Computed values

Task: estimate the r2SCAN meta-GGA result for Ag3ClSe3Te (space group R3m).
Answer: average volume per atom 28.1 Å³ per atom

Q: What does HSE12s+SOC give for substitutional In on the Ir site in Al3Ir (space group P6_3/mmc) (25% In doping)?
A: The density of states N(E) averaged over approximately E_F ± 0.4 eV is 0.180 states/eV per atom.

Task: estimate the HISS result for the (010) surface of YSbS3 (space group P21/m) (12.2 Å film).
Answer: calculated energy gap 2.47 eV

Q: What does r2SCAN meta-GGA give for MgZn2Hg2Se2Te3 (space group P1)?
A: The average volume per atom is 29.8 Å³ per atom.

Task: estimate the HSE06 hybrid DFT result for Al12Ga3Zn (space group P4/mmm) (remark: doubtful).
Answer: density of states N(E) averaged over approximately E_F ± 0.4 eV 0.378 states/eV per atom

Task: estimate the r2SCAN meta-GGA result for a neutral Al-on-Ni antisite defect in AlNi2V (space group P4/mmm) (simulation box of 32 atoms).
Answer: density of states N(E) averaged over approximately E_F ± 0.4 eV 0.846 states/eV per atom

Task: estimate the r2SCAN+SOC result for Ti substituting for Hf in ScHfTe4 (space group P2/m) (1 in 4) (remark: doubtful: it includes the strain energy of another functional's geometry).
Answer: substitution energy E_sub 0.60 eV

Q: What does r2SCAN meta-GGA give for GeNi6Zn2(10-10) (space group P-62m) (thickness t = 11.7 Å)?
A: The calculated energy gap is 0.00 eV.

Q: What does MACE-MPA-0 (machine-learned potential) give for substitutional Ba on the Cs site in CaCd2Cs2Te4 (space group P-1) (1 of 8 replaced)?
A: The substitution energy E_sub is -0.52 eV.

Q: What does EAM (force field) give for AgW5 (space group Cmmm)?
A: The Hill shear modulus is 124.2 GPa, the Young's modulus (Voigt–Reuss–Hill average) is 320.6 GPa, the Hill-averaged Poisson ratio is 0.290, the longitudinal sound speed in the polycrystalline material is 4.931 km s⁻¹, the transverse acoustic velocity v_T in polycrystalline form is 2.681 km s⁻¹ and the θ_D^el is 350.1 K.

Task: estimate the r2SCAN meta-GGA result for a neutral As-on-In antisite defect (site 3 of 4) in ordered InP0.875As0.125 (space group Pmmm) (simulation box of 32 atoms).
Answer: density of states N(E) averaged over approximately E_F ± 0.4 eV 0.402 states/eV per atom

Task: estimate the HSE06 hybrid DFT result for substitutional Cl on the S site (site 1 of 2) in HgS4Te2Zn5 (space group R3) (1 of 8 replaced) (remark: doubtful).
Answer: calculated largest energy gap near the Fermi level 0.662 eV